DFT results

r2SCAN+rVV10 run on monoclinic HfO2, space group P21/c, doped with holmium (18.8% of cation sites) and containing 4.69% compensating oxygen vacancies, zero stress, one Hf26Ho6O61 special quasirandom structure (SQS) (remark: not checked against measurements) finished: shortest edge of the pseudocubic cell = 5.169 Å, middle edge of the pseudocubic cell = 5.199 Å, longest edge of the pseudocubic cell = 5.310 Å
HISS run on C at an interstitial site near the interface between (0001)-oriented 4H-SiC and its Al2O3 overlayer, 1.7 Å into amorphous Al2O3 from interface 2 (C face, (000-1), of 4H-SiC), bonded to 1 Al + 2 O at charge 0 and to 2 Al + 1 O at charge -4 (remark: one site in one model; includes a wider rearrangement of the stack; involves a charge that breaks a bond of the interface's own; the defect moves or rebonds away from this site; not converged with the cell's size; the same calculation in HSE06 missed its lab check) finished: effective correlation energy U (charge -3) = -1.47 eV